Calculated properties

vdW-DF run on RbLaTiO4 (I4mm) finished: calculated widest band gap in the vicinity of the Fermi level = 2.574 eV, calculated highest occupied to lowest unoccupied eigenvalue gap = 2.574 eV